r2SCAN gives Mn3Pt2 (P4/mmm) (+1% [100] uniaxial strain) (remark: not the ground state; doubtful) a cell volume per atom of 15.1 Å3/atom.
PBEsol gives Zn3AgCu2 (P4/mmm) a theoretical band gap E_g of 0.00 eV.
HSE06 gives LiN3 (C2/m) a theoretical band gap E_g of 5.03 eV.
LDA predicts that BiP3S2Te4 (R3m) has a formation energy from the elements of 0.03 eV/atom.
In experiments on PbWO4 (I41/a), the formation enthalpy is -268.1 kcal/mol (stolzite). r2SCAN predicts that scheelite-type PbWO4 has a formation energy from the elements of -2.09 eV/atom.
SevenNet-0 (machine-learned potential) predicts that Cr5Al4Si (P4/mmm) has a Voigt–Reuss–Hill shear modulus of 66.89 GPa, a Young's modulus (Voigt–Reuss–Hill average) of 179.3 GPa, an elastic stiffness coefficient c11 of 258.6 GPa, an elastic stiffness coefficient c12 of 149.1 GPa, an elastic stiffness coefficient c13 of 154.6 GPa and an elastic stiffness coefficient c33 of 253.0 GPa.
HSE06 predicts that VNbGe4 (C2/m) has a theoretical band gap E_g of 0.00 eV.
PET-OMat-S (machine-learned potential) gives ScInSe2 (P6_3/mmc) ((0001) in-plane biaxial strain of +1%) (remark: without LO-TO splitting) a highest-frequency Γ mode without LO–TO splitting of 271 cm⁻¹.